DFT results

compound; symmetry; functional; density [g/cm³]; energy above competing phases [meV/atom]; cohesive energy [eV/atom]; states at Fermi level [per eV per atom]
Sc3Sb2Se; P-3m1; r2SCAN meta-GGA; 5.34; 25; 4.63; 0.33